Computed values

r2SCAN+rVV10 gives a surface O atom (bonded to 2 Hf, and to Hf of the adsorbate; 0.7 Å below the adsorbate-free surface's top heavy atom) beside the adsorbed product of the step O-H* + HfCl4 → O-HfCl3* + HCl on hydroxylated monoclinic HfO2(001), with 7.6 bridging OH per nm² (coverage 0.95 per nm²) (remark: the product may have lower forms) a smallest bonded O–Hf distance of 2.08 Å, a largest bonded O–Hf distance of 2.16 Å and a r(O_surf–Hf_ads) of 2.09 Å.